First-principles data

Al2MgO4 spinel, palladium atom occupying a magnesium lattice site (Pd_Mg) | r2SCAN | Bader charge of the Pd atom (defect charge +3) 1.45 e | Bader charge of the Pd atom (defect charge +2) 1.37 e | Bader charge of the Pd atom (defect charge +1) 1.26 e | Bader charge of the Pd atom (defect charge 0) 1.00 e | Bader charge of the Pd atom (defect charge -1) 0.52 e | Bader charge of the Pd atom (defect charge -2) -0.18 e
ordered Ga0.25Al0.75P (#215), palladium atom occupying a gallium lattice site (Pd_Ga), atomically ordered alloy | r2SCAN | Bader charge of the Pd atom (defect charge +2) 0.03 e | Bader charge of the Pd atom (defect charge -2) -0.11 e